At the PBEsol level, Ni2AuPb in P4/mmm shows a lowest zone-center optical phonon frequency (negative if imaginary) of 38.67 1/cm.